Within PBE+D3(BJ), neutral Ga on the In site in InGa3Te2Se2 in P3m1, no. 156 (simulation box of 32 atoms) is found to have a mean radial displacement of the defect's first coordination shell (positive outward) of -0.137 Å and a max. displacement of host atoms of 0.205 Å.
Sn3SiC4 in P3m1, no. 156 was studied in PET-OMat-S (machine-learned potential), where its formation energy per atom equals 0.8 eV atom⁻¹.
Within WC, NbW3 in Fm-3m is found to have a calculated bandgap energy of 0.0 eV.
Within PBEsol, the (101) surface plane of Ca3Cu2O4Cl2 in I4/mmm, no. 139 (slab thickness = 3.8 Å) is found to have a work function of 5.2 eV.
Si substituting for P (site 3 of 5) in GaAl4P5 in Cm (1 in 15) was studied in optB88-vdW (remark: doubtful: it includes the strain energy of another functional's geometry), where its substitution energy E_sub equals 2.4 eV.
The (11-20) surface of GaAl3N4 in P3m1 (7.9 Å film) was studied in PBE, where its nearest-neighbor distance averaged over all atoms equals 1.859 Å, its height difference between the highest and lowest nuclei in the film equals 6.481 Å and its separation of the closest pair of atoms equals 1.789 Å.
Within PBE, SnSi5Ge6 in Pm, no. 6 is found to have a calculated largest Eg near the Fermi energy of 0.237 eV and a calculated energy gap between occupied and unoccupied states of 0.237 eV.
Within PBEsol, the (101) surface of Li4WO4 in I4/m (11.6 Å film) is found to have a nearest-neighbor distance averaged over all atoms of 1.908 Å, a height difference between the highest and lowest nuclei in the film of 10.73 Å and a separation of the closest pair of atoms of 1.866 Å.
Within PBE, an isolated sheet of 1T-hafnium diselenide (2-layer slab) is found to have an electron affinity (EA) of 5.0 eV.
An As dopant on a Te site in a sheet of molybdenum ditelluride (with 7.14% arsenic) was studied in HSE06, where its calculated largest Eg near the Fermi energy equals 1.055 eV, its calculated energy gap between occupied and unoccupied states equals 0.000 eV and its max. atomic spin moment ms equals 0.143 μB.
Within MACE-MPA-0 (machine-learned potential), the (001) surface plane of orthorhombic calcium chloride in Pnnm, no. 58 (slab thickness = 8.2 Å) (remark: doubtful) is found to have a γ_surf of 0.3 J/m².
The (11-20) surface plane of InGa2AlSb4 in R3m, no. 160 (slab thickness = 11.0 Å) was studied in PET-OMat-S (machine-learned potential), where its γ_surf equals 0.4 J/m².
Ti2InN3 in P-3m1 was studied in PBEsol, where its density of states N(E) averaged over approximately EF ± 0.4 eV equals 0.285 states/eV per atom.
A Te dopant on an I site in bismuth selenoiodide in Pnma, no. 62 (1/8 substitution) was studied in r2SCAN+D3(BJ), where its substitution energy E_sub equals 1.8 eV.
The (10-10) surface plane of La2Sn in P63/mmc, no. 194 (slab thickness = 19.7 Å) was studied in PBE, where its density of states N(E) averaged over approximately EF ± 0.2 eV equals 1.215 states/eV per atom.
Within LDA, neutral S on the Te site in a sheet of Y2Te2S (35 atoms per supercell, pure elements as reference) (remark: doubtful: it includes the strain energy of another functional's geometry) is found to have a formation enthalpy of -1.3 eV.